First-principles data

We ran GGA-PBEsol on IrRhCdAl (F-43m, No. 216) and found that its elastic constant C44 is 86.97 GPa, its Voigt-Reuss-Hill Poisson ratio ν_VRH is 0.338, its longitudinal wave speed cL in a polycrystal is 4.991 km/s, its shear sound speed (polycrystalline) is 2.468 km/s and its Debye temperature derived from elastic moduli is 336.1 K.